| Compound | Case | Functional | Remark | Energy of the transition state relative to the neutral passivated site alone and a hole at the valence edge of Si [eV] |
|---|---|---|---|---|
| Si4O5N2 on Si(001) | Si dangling bond (backed by three Si, a model of the Pb1 centre) near the interface, 1.0 Å into the Si from interface 2, total charge +1, reaction: Si-H → bare Si + H in a nearby bond | r2SCAN | one path at one site in one model; the same calculation in HSE06 missed its lab check | 2.17 |
| near-interface Si dangling bond with three Si back-bonds at Si2N2O/Si(001) | 1.0 Å into the Si from interface 2, total charge +1, reaction: Si-H → bare Si + H in a nearby bond | r2SCAN | one path at one site in one model; the same calculation in HSE06 missed its lab check | 2.21 |